{"formula": "Y4Rh2Pt", "sg": "No. 166", "xc": "DFT (r2SCAN)", "450 nm reflectance [%]": 40, "550 nm reflectance [%]": 55, "633 nm reflectance [%]": 56, "650 nm reflectance [%]": 55}
{"formula": "Nb2VSi6", "sg": "No. 21", "xc": "DFT (r2SCAN)", "450 nm reflectance [%]": 50, "550 nm reflectance [%]": 52, "633 nm reflectance [%]": 51, "650 nm reflectance [%]": 51}
{"formula": "Ba2Pd5Ag5", "sg": "Pmmm", "xc": "DFT (r2SCAN)", "450 nm reflectance [%]": 52, "550 nm reflectance [%]": 54, "633 nm reflectance [%]": 57, "650 nm reflectance [%]": 57}
{"formula": "MgHfZnSn", "sg": "No. 47", "xc": "DFT (r2SCAN)", "450 nm reflectance [%]": 53, "550 nm reflectance [%]": 53, "633 nm reflectance [%]": 53, "650 nm reflectance [%]": 52}